Simulation summary

Task: estimate the r2SCAN+rVV10//rev-vdW-DF2 result for the reaction Ir(C2H4)2(Cp)* → Ir(C2H4)2* + (Cp)* on Ir(100) (remark: the same calculation in rev-vdW-DF2 missed its lab check; DFT didn't follow the whole path).
Answer: forward barrier E_a,fwd, referenced to the adsorbed reactant 0.20 eV and apparent activation energy relative to the gas-phase reactant -1.80 eV

Task: estimate the r2SCAN+rVV10//rev-vdW-DF2 result for the reaction MoH2Cp2* → MoH2(cyclo[CCHCHCHCH])(Cp)* + H* on Mo(321) precovered with 10.8 O per nm² (in-plane cell area 1.67 nm²) (remark: the same calculation in rev-vdW-DF2 missed its lab check on clean surfaces' barriers; an adsorbate's ring lies on the surface, and has nearly left its metal; an adsorbed state may be short-lived; it may split as it lands; the barrier may be too low, as DFT didn't follow the whole path; the path may rise further; only an estimate, as no saddle converged).
Answer: forward barrier E_a,fwd, referenced to the adsorbed reactant 0.45 eV